Simulation summary

formula  symmetry  case  functional  remark  result
Cd5S3Se2  No. 160  indium at the cadmium position (site 1 of 5), 6.67% In  DFT (PBEsol)  doubtful: the moment doesn't fit the electron count, so bands are partly filled on this k-mesh  net spin moment of the cell 0.556 μB; largest spin moment on one atom 0.086 μB
SnGeSiN4  No. 6  vanadium at the tin position (site 1 of 2), 1 in 4  r2SCAN meta-GGA  -  net spin moment of the cell 1 μB; largest spin moment on one atom 0.706 μB
lithium chloride  No. 166  zinc at the lithium position, under +1% of biaxial strain in the (111) plane, 1 in 16  DFT (PBEsol)  -  net spin moment of the cell 1 μB; largest spin moment on one atom 0.423 μB
α-magnesium dihydride  No. 136  gallium at the magnesium position, 1 in 16  mBJ  -  net spin moment of the cell 1 μB; largest spin moment on one atom 0.343 μB
YAlN2  No. 166  mercury at the yttrium position, 1 in 7  DFT (PBEsol)  -  net spin moment of the cell 0.985 μB; largest spin moment on one atom 0.090 μB
Ti3SiO8  No. 115  nitrogen at the oxygen position (next to 2 Ti), 1 in 16  DFT (PBEsol)  -  net spin moment of the cell 1 μB
carbon  No. 227  substitutional fluorine impurity, 1 in 32  DFT (PBEsol)  -  net spin moment of the cell 1 μB; largest spin moment on one atom 0.160 μB
Mg4STe3  No. 156  antimony at the tellurium position (site 3 of 3), 1 in 12  DFT (PBE)  doubtful: the moment doesn't fit the electron count, so bands are partly filled on this k-mesh  net spin moment of the cell 0.778 μB; largest spin moment on one atom 0.200 μB
YSc2In3N6  No. 8  neutral vacant indium site (site 2 of 3), 24-atom cell  DFT (PBE)  doubtful: the moment doesn't fit the electron count, so bands are partly filled on this k-mesh  net spin moment of the cell 1.627 μB; largest spin moment on one atom 0.225 μB
cubic CsO4Cl  F-43m  neutral Cs vacancy, 24-atom cell  PW91  -  net spin moment of the cell 0.998 μB; largest spin moment on one atom 0.050 μB
Hf3SSe5  No. 156  bromine at the selenium position (site 1 of 5), 1 in 20  r2SCAN+D3(BJ)  doubtful  net spin moment of the cell 0.278 μB; largest spin moment on one atom 0.034 μB
titanium(III) bromide  -  tellurium at the bromine position in a sheet, 4.17% Te  DFT (PBE)  -  net spin moment of the cell 7 μB; largest spin moment on one atom 0.767 μB